Density, by material and method

MoTe2 (P21/m). Calculations give 7.46 g/cm³ with r²SCAN+rVV10, 7.626 g/cm³ with rev-vdW-DF2 and 7.39 g/cm³ with r²SCAN+D4. In the lab it is 7.67 g/cm³ (β, monoclinic).

VBr3 (R-3). Calculations give 4.42 g/cm³ with r²SCAN+rVV10, 4.571 g/cm³ with rev-vdW-DF2 and 4.5 g/cm³ with optB88-vdW. Experiment gives 4.2 g/cm³ (BiI3 type, 298 K, pycnometer).

chalcostibite CuSbS2 (Pnma). Calculations give 4.862 g/cm³ with DFT-PBE, 4.93 g/cm³ with DFT-r2SCAN and 5.071 g/cm³ with HSE06+D3. Measurements give 4.959 g/cm³ (chalcostibite, natural mineral, specific gravity), 4.95 g/cm³ (chalcostibite), 4.98 g/cm³ (orthorhombic) and 5.011 g/cm³ (chalcostibite, calculated from X-ray cell).

narsarsukite (Na2TiSi4O11). Calculations give 2.82 g/cm³ with DFT-r2SCAN. Experiment gives 2.75 g/cm³ (narsarsukite).

NaCl-type AmN. Calculations give 13.64 g/cm³ with DFT-r2SCAN. Experiment gives 13620 kg/m³, or 13.62 g/cm³ (298 K).

monoclinic CsHSO4. Calculations give 3.105 g/cm³ with DFT-PBE, 3.32 g/cm³ with DFT-r2SCAN and 3.373 g/cm³ with DFT-PBEsol. Experiment gives 3.352 g/cm³ (289 K) and 3.35 g/cm³.

Tl4SnTe3 (I4/mcm). Calculations give 8.35 g/cm³ with DFT-r2SCAN, 8.2 g/cm³ with DFT-PBE and 8.63 g/cm³ with r²SCAN+rVV10. Experiment gives 8.6 g/cm³ (tetragonal, directly measured), 8.65 g/cm³ (tetragonal, calculated from lattice parameters, X-ray density) and 8.53 g/cm³ (tetragonal, directly measured).

IrSb2 (P21/c). Calculations give 10.78 g/cm³ with DFT-r2SCAN, 11 g/cm³ with DFT-HSE06 and 10.9 g/cm³ with r²SCAN+rVV10. Experiment gives 10.98 g/cm³ (300 K) and 11.17 g/cm³ (arsenopyrite, 298 K).

ZrTe2 (P-3m1). Calculations give 6.728 g/cm³ with DFT-PBEsol, 6.762 g/cm³ with PBE+D3(BJ) and 6.65 g/cm³ with vdW-DF-cx. In the lab it is 6.38 g/cm³.

B27 TiSi. Calculations give 4.445 g/cm³ with DFT (LDA), 4.348 g/cm³ with DFT-PBEsol and 4.229 g/cm³ with DFT-PBE. Experiment gives 4.24 g/cm³ (yeite, FeB type, single crystal, calculated from EBSD cell and empirical formula).

NbCrSi (P-62m). Calculations give 6.53 g/cm³ with DFT-r2SCAN, 7 g/cm³ with DFT-PBEsol and 6.807 g/cm³ with DFT-PBE. Experiment gives 6.6 g/cm³ (Fe2P type, direct density measurement).

hexagonal Pd2Ge (P-62m). Calculations give 10.97 g/cm³ with DFT (LDA), 10.73 g/cm³ with DFT-PBEsol and 10.25 g/cm³ with DFT-PBE. Experiment gives 10.69 g/cm³ (Fe2P type, X-ray density).